Simulation summary

According to DFT (r2SCAN), an O atom (bonded to 2 In and 2 Ga; 3.34 Å from the defect) at an O vacancy with one H 3.6 Å away (charge -1; as H on metal; the missing O was bonded to 3 In and 1 Ga; the metals nearest to the vacant site are Zn at 1.5 Å, Ga at 1.6 Å, In at 2.5 Å, Zn at 2.8 Å and Zn at 3.5 Å) in a-InGaZnO (In:Ga:Zn = 3:1:2) (remark: not checked against measurements; a learned potential made the glass; it may ionize in a larger cell; metals trap two of the electrons, and in HSE06 such forms are almost never as stable as charge +1; without the cell's charged background, about 0.2 eV higher per unit of positive charge; with the core hole its sign may differ) has an initial-state oxygen 1s core-electron binding energy minus its mean value in the film without defects of -0.13 eV and an O 1s BE shift (initial state only, same atom, defective minus pristine) of -0.23 eV.
According to DFT (r2SCAN), an O atom (bonded to 2 Ga and 1 Zn; 2.98 Å from the defect) at an O vacancy holding two H (charge +2; as one H on metal and a hydroxyl; the missing O was bonded to 2 Ga and 1 Zn; nearest metals Ga at 1.9 Å, Ga at 1.9 Å, Ga at 3.5 Å, Zn at 3.8 Å and Ga at 3.8 Å) in amorphous GaZnO_x (Ga/Zn = 1/1) (remark: not checked against measurements; a learned potential made the glass; includes a lasting rearrangement of the glass; without the cell's charged background, about 0.2 eV higher per unit of positive charge; with the core hole its sign may differ) has an initial-state oxygen 1s core-electron binding energy minus its mean value in the film without defects of 0.39 eV and an O 1s BE shift (initial state only, same atom, defective minus pristine) of 0.20 eV.